DFT results

crystal  symmetry  case  method  result
MgCd2ZnO4  Amm2  -  MACE-MPA-0 (machine-learned potential)  shear modulus (Hill average) 24.06 GPa; Young's modulus (Hill average) 66.62 GPa; Poisson's ratio (Hill average) 0.384; longitudinal speed of sound in a polycrystal 4.988 km/s; transverse speed of sound in a polycrystal 2.162 km/s; elastic Debye temperature 293.1 K
PbSi₂Ge₃ (100) surface  No. 119  6.2 Å thick layer  LDA  work function 4.46 eV